First-principles data

When a surface O atom (bonded to 2 Al, and to B of the adsorbate; 0.1 Å below the adsorbate-free surface's top heavy atom; one of 2 alike) beside the adsorbed product of the step O-H* + O-BCl2* → (O)2BCl* + HCl (earlier: BCl3 binds at O-H and loses Cl as HCl) on hydroxylated alpha-phase Al2O3 (0001) with 15.3 × 10¹⁴ bridging OH groups per cm² (θ = 0.73 nm⁻²) is calculated with r2SCAN ΔSCF on r2SCAN+rVV10 geometries (remark: its lab check passed, but had no case like this; the product may have lower forms), the O 1s core ionization energy (relative to the vacuum level of the surface with no adsorbate, calibrated using one experimental peak) is 534.84 eV, the O 1s core-level shift with respect to the substrate line is 0.60 eV, the O 1s initial-state shift vs. the substrate line is 0.13 eV and the final-state (screening) contribution to the O 1s binding energy shift from the substrate line is 0.47 eV. When an O atom (bonded to H and C) of intact adsorbed acetic acid on bare β-Si3N4(10-10) (coverage 0.76 per nm²) is calculated with PBEsol ΔSCF on r2SCAN+rVV10 geometries (remark: its lab check passed, but had no case like this; at best metastable, as a reacted form is lower; a bond of the surface opens), the O 1s core ionization energy (relative to the vacuum level of the surface with no adsorbate, calibrated using one experimental peak) is 538.10 eV. We ran PBEsol ΔSCF on r2SCAN+rVV10 geometries on a surface O atom (bonded to 3 Y, and to Mo of the adsorbate; 0.5 Å below the adsorbate-free surface's top heavy atom) beside reacted MoO2Cl2 (split into ClMoO2 (on O and Y) and Cl (on Y)) on hydroxylated (111) surface of bixbyite-type Y2O3 with a bridging OH coverage of 3.1 nm⁻² (θ = 0.52 nm⁻²) (remark: its lab check passed, but had no case like this; other products may be lower) and found that its O 1s core ionization energy (relative to the vacuum level of the surface with no adsorbate, calibrated using one experimental peak) is 533.83 eV and its O 1s core-level shift with respect to the substrate line is 0.68 eV. We ran HSE06 ΔSCF on r2SCAN+rVV10 geometries on a surface O atom (bonded to 2 H; accepting an H bond from O, donating 2 H bonds to O; 1.5 Å above the adsorbate-free surface's top heavy atom) beside reacted acetic acid (split into C2H3O2 (on Al) and H (on O)) on AlN(0001) with three OH and one H2O per four outermost Al atoms, one on each (θ = 1.00 nm⁻²) (remark: its lab check passed, but had no case like this; the slab has an unscreened polarization field; the surface is metastable, as it has a lower form; the slab's own field lowers the top's lines by roughly 0.55 eV against the substrate's; other products may be lower) and found that its O 1s core ionization energy (relative to the vacuum level of the surface with no adsorbate, calibrated using one experimental peak) is 537.53 eV.